First-principles data

At the LAK level, calcite-type zinc carbonate (at 5 GPa) shows a calculated smallest direct gap of 5.435 eV.
At the GGA-PBEsol level, Pt2Ni2GeSi3 (Pm) (-0.8% biaxial strain in the (001) plane) shows a cell volume per atom of 13.6 Å³/atom.
According to PBE+D3(BJ), 1T-titanium ditelluride has a DOS within ~0.2 eV of E_F of 0.474 states/eV per atom, an average Fermi velocity of 4.568 10⁵ m/s, an isotropically averaged Drude plasma energy of 3.478 eV, an in-plane Drude plasma frequency of 3.935 eV, an unscreened plasma frequency along c of 2.306 eV and a direction-averaged ρλ of 20.56 10⁻¹⁶ Ω m².
At the GGA-PBE level, PdCoO2 delafossite shows an average Fermi velocity of 4.515 10⁵ m/s.
According to GGA-PBE, Ga5AlP6 (Cm) (-1% biaxial strain in the (001) plane) (remark: doubtful) has a CBM effective mass of 0.38 m_e.
At the DFT-LDA level, CdI2-type hafnium disulphide (+1% biaxial strain in the (0001) plane, other dimensions held) shows a frequency of the lowest Γ-point optical mode (negative values denote imaginary frequencies) of 152.3 1/cm.
According to GGA-PBEsol, stannite Ag2ZnSnTe4 has a calculated E_gap of 0.00 eV.
According to r²SCAN, Al2ZrO5 (Cmcm) has a CBM effective mass of 1.49 m_e.
According to GGA-PBEsol, CoFe (Cmmm) (at 8 GPa) has a lattice constant a of 2.745 Å, a length of lattice vector b of 3.929 Å, a c of 3.899 Å, a density of 9.065 g/cc, a nearest-neighbor distance averaged over all atoms of 2.384 Å and a min. Fe–1NN distance of 2.384 Å. Experiment gives CoFe (phase not stated) at ambient pressure a density of 8.3 g/cm³ (Permendur, nominal 50% Co).
According to GGA-PBE, CuSn (Pm-3m) has a DOS within ~0.2 eV of E_F of 0.403 states/eV per atom and an average Fermi velocity of 12.14 10⁵ m/s.
At the r²SCAN level, La2ScRuO6 (P4/mmm) shows a DOS within ~0.2 eV of E_F of 0.198 states/eV per atom.
According to GGA-PBE, InAl3P2Sb2 (Pm) has a cell volume per atom of 26.3 Å³/atom.